DFT results

Task: estimate the r2SCAN result for interstitial O near the interface of monoclinic HfO2(001) on amorphous SiO2 (5.5 Å into the amorphous SiO2 from interface 1, bonded to 1 O at charge +2, bonded to 2 Si at charge -2) (remark: one site in one model; a metastable level in HSE06; the defect moves or rebonds away from this site; its depth differs with its charge; the same calculation in HSE06 missed its lab check).
Answer: ε(+1/0) − E<sub>VBM</sub> (monoclinic HfO<sub>2</sub>) 0.91 eV